First-principles data

crystal, case, theory, remark, minimum Zn–O bond length [Å], length of the longest zinc–oxygen bond [Å], Zn–O bond length to the adsorbate [Å]
hydroxyl-covered wurtzite-type ZnO(0001) bearing 5.6 bridge-bonded OH groups per square nanometer, "surface Zn atom (bonded to 3 O, and to O of the adsorbate; 1.4 Å below the adsorbate-free surface's top heavy atom) beside the adsorbed product of the step O-SnMe(NMe2)2* + H2O → O-SnMe(NMe2)(OH)* + HNMe2 (earlier: SnMe(NMe2)3 binds at O-H and loses NMe2 as HNMe2), coverage 0.92 × 10¹⁴ cm⁻²", r²SCAN+rVV10, the slab has an unscreened polarization field; the product may have lower forms, 1.94, 1.98, 2.05